First-principles data

compound	space group	theory	share of polar phonons in the pure crystal's scattering of electrons at 600 K [%]	ratio of the best axis's peak power factor with electrons at 600 K by AMSET to the worst axis's at that doping	peak power factor with electrons at 600 K by AMSET along the best axis [μW/(cm K²)]	conductivity with 10¹⁹ electrons per cm³ at 600 K by AMSET [S/cm]	mobility with 10¹⁹ electrons per cm³ at 600 K by AMSET [cm²/(V s)]
AlGeTe3	P-31m	AMSET without the carriers' screening of phonons (r²SCAN's bands fitted to HSE06's, with spin-orbit coupling)	85	2.7	51.2	63	39
Na3Sb	P63/mmc	AMSET without the carriers' screening of phonons (r²SCAN's bands fitted to HSE06's, with spin-orbit coupling)	99	1.3	3.7	147	92
SrBi2Te4	R-3m	AMSET without the carriers' screening of phonons (r²SCAN's bands fitted to HSE06's, with spin-orbit coupling)	96	27.9	4.7	58	36
Zn2GaO2N	Cmc21	AMSET without the carriers' screening of phonons (r²SCAN's bands fitted to HSE06's, with spin-orbit coupling)	93	1.1	2.9	79	49
InTe	P63/mmc	AMSET without the carriers' screening of phonons (r²SCAN's bands fitted to HSE06's, with spin-orbit coupling)	92	1.3	28.6	127	80
Tl2HfTe3	P21/m	AMSET without the carriers' screening of phonons (r²SCAN's bands fitted to HSE06's, with spin-orbit coupling)	97	187.9	20.9	23	10
ZnGaAsS	R3m	AMSET without the carriers' screening of phonons (r²SCAN's bands fitted to HSE06's, with spin-orbit coupling)	96	1.2	6.6	236	147
Cu2ZnGeTeS3	Cm	AMSET without the carriers' screening of phonons (r²SCAN's bands fitted to HSE06's, with spin-orbit coupling)	91	1.5	16.1	177	110
LaBO3	Pnma	AMSET without the carriers' screening of phonons (r²SCAN's bands fitted to HSE06's, with spin-orbit coupling)	95	8.7	3.3	1	0.0
SbAs3Se6	P21/m	AMSET without the carriers' screening of phonons (r²SCAN's bands fitted to HSE06's, with spin-orbit coupling)	93	19.5	15.5	47	30
Hf2ZrN4	Cmcm	AMSET without the carriers' screening of phonons (r²SCAN's bands fitted to HSE06's, with spin-orbit coupling)	97	2.3	10.6	42	27
α-ZnP2	P43212	AMSET without the carriers' screening of phonons (r²SCAN's bands fitted to HSE06's, with spin-orbit coupling)	97	9.8	45.4	49	31